Computed values

the reaction Ru(CH2CHCHCH2)(PhEt)* → Ru(cyclo[C(CH2CH2)CHCHCHCHCH])(CH2CHCHCH2)* + H* on Ru(10-15) precovered with 5.9 CO per nm² (1.69 nm² cell, PhEt: ethylbenzene) was studied in harmonic transition-state theory on r2SCAN+rVV10//rev-vdW-DF2 (remark: the same calculation in rev-vdW-DF2 missed its lab check on clean surfaces' barriers; any barrier to entering the layer is left out; may be too fast, as any rise to the separated fragments isn't counted), where its log10 of the reactive sticking probability at 300 °C, assuming no blocking by the layer equals 0.0.

AlCl3* → AlCl2* + Cl* on Al-precovered Al/Sc-terminated Al3Sc(111) (16.4 Al/nm²) (slab cell with a surface area of 1.16 nm²) was studied in harmonic transition-state theory on RPBE//rev-vdW-DF2 (remark: the surface itself rearranges; may be too fast, as any rise to the separated fragments isn't counted; further bonds break past the saddle), where its log10 of the reaction probability per incident gas molecule at 300 °C equals 0.0.

SiH2Cl2* dissociation to SiH2Cl* + Cl* over I-precovered (5.9 nm⁻²), Si-terminated C54-TiSi2(111) (slab cell with a surface area of 1.36 nm²) was studied in harmonic transition-state theory on optB88-vdW//rev-vdW-DF2 (remark: the same calculation in rev-vdW-DF2 missed its lab check on clean surfaces' barriers; the layer has a lower arrangement that the search missed; the surface itself rearranges; counts from the reactant's rearranged layer; the saddle is mainly another motion than the bond's breaking), where its log10 of the reactive sticking probability at 300 °C, assuming no blocking by the layer equals -12.8.

Within harmonic transition-state theory on r2SCAN+rVV10//rev-vdW-DF2, the reaction Rh(EtCp)(cod)* → Rh(EtCp)* + cod* on Rh(211) precovered with 1.1 (EtCp) per nm² (1.78 nm² cell, cod: 1,5-cyclooctadiene) (remark: the same calculation in rev-vdW-DF2 missed its lab check on clean surfaces' barriers; DFT didn't follow the whole path; the slab's lower magnetic state isn't used; may be too fast, as any rise to the separated fragments isn't counted) is found to have a log10 of the reactive sticking probability at 300 °C, assuming no blocking by the layer of 0.0.

Within harmonic transition-state theory on optB88-vdW//rev-vdW-DF2, the SiH2CH3–H bond-breaking step SiH3CH3* → SiH2CH3* + H* on Si-terminated TaSi2(10-12) with 7.9 CH3O nm⁻² preadsorbed (slab cell with a surface area of 1.53 nm²) (remark: the same calculation in rev-vdW-DF2 missed its lab check on clean surfaces' barriers; the layer has a lower arrangement that the search missed; the surface itself rearranges; counts from the reactant's rearranged layer; the top may be too high, as its layer is in a higher form than the reactant's; the search may have missed a lower arrangement of the layer; may include a further rebuilding of the surface; the barrier may be far too high, as the top wasn't joined to the reactant; any barrier to entering the layer is left out; no saddle, as the path falls straight to the products) is found to have a log10 of the reactive sticking probability at 300 °C, assuming no blocking by the layer of -7.7.

SiH3Cl(ads) → SiH3(ads) + Cl(ads) on Me-amd-precovered (3.2 nm⁻²) Co/Si-terminated CoSi(100) (1.56 nm² cell, Me-amd: N,N'-dimethylacetamidinate) was studied in harmonic transition-state theory on rev-vdW-DF2 (remark: this method missed its lab check on clean surfaces' barriers; the layer has a lower arrangement that the search missed), where its log10 of the reactive sticking probability at 300 °C, assuming no blocking by the layer equals -4.7.

Within harmonic transition-state theory on RPBE//rev-vdW-DF2, the reaction N2H4* → 2 NH2* on Mo(321) precovered with 1.2 PhEt per nm² (1.67 nm² cell, PhEt: ethylbenzene) (remark: any barrier to entering the layer is left out) is found to have a log10 of the reactive sticking probability at 300 °C, assuming no blocking by the layer of 0.0.

Within harmonic transition-state theory on rev-vdW-DF2, the reaction H2* → 2 H* on Al-terminated γ-TiAl(110) precovered with 7.3 I per nm² (slab cell with a surface area of 1.37 nm²) (remark: this method missed its lab check on clean surfaces' barriers; the surface itself rearranges; counts from the reactant's rearranged layer; the search may have missed a lower arrangement of the layer; may include a further rebuilding of the surface; the saddle is mainly another motion than the bond's breaking) is found to have a log10 of the reactive sticking probability at 300 °C, assuming no blocking by the layer of -8.5.

WOCl4* → WOCl3* + Cl* on I-precovered, Si-terminated tetragonal WSi2(112) (5.6 I/nm²) (slab cell with a surface area of 1.24 nm²) was studied in harmonic transition-state theory on r2SCAN+rVV10//rev-vdW-DF2 (remark: the same calculation in rev-vdW-DF2 missed its lab check on clean surfaces' barriers; the layer has a lower arrangement that the search missed; the barrier may be too high, as the path starts above the reactants' lowest state; the saddle has no imaginary mode on a rigid slab; the surface itself rearranges; the layer rearranges into a higher form than its reference, and a lower one may exist; may include a further rebuilding of the surface; any barrier to entering the layer is left out; may be too fast, as any rise to the separated fragments isn't counted), where its log10 of the reactive sticking probability at 300 °C, assuming no blocking by the layer equals -3.3.

Within harmonic transition-state theory on rev-vdW-DF2, the elementary step HCOOH* → COOH* + H* on CH2CHCH2-covered Ir(111) with 2.9 preadsorbed CH2CHCH2 per nm² (slab cell with a surface area of 1.03 nm²) (remark: this method missed its lab check on clean surfaces' barriers; any barrier to entering the layer is left out) is found to have a log10 of the reactive sticking probability at 300 °C, assuming no blocking by the layer of -4.7.

Al(C2H5)3* → Al(C2H5)2* + C2H5* on Al/Rh-terminated RhAl(110) with 15.8 Rh/nm² preadsorbed (slab cell with a surface area of 1.01 nm²) was studied in harmonic transition-state theory on r2SCAN+rVV10//rev-vdW-DF2 (remark: the same calculation in rev-vdW-DF2 missed its lab check on clean surfaces' barriers; may be too fast, as any rise to the separated fragments isn't counted), where its log10 of the reaction probability per incident gas molecule at 300 °C equals 0.0.

Within harmonic transition-state theory on RPBE//rev-vdW-DF2, SiCl4(ads) → SiCl3(ads) + Cl(ads) on Si-terminated IrSi(011), axes b < a < c, at an Si precoverage of 7.6 nm⁻² (slab cell with a surface area of 1.57 nm²) (remark: the saddle is mainly another motion than the bond's breaking; may be too fast, as any rise to the separated fragments isn't counted) is found to have a log10 of the reaction probability per incident gas molecule at 300 °C of -12.6.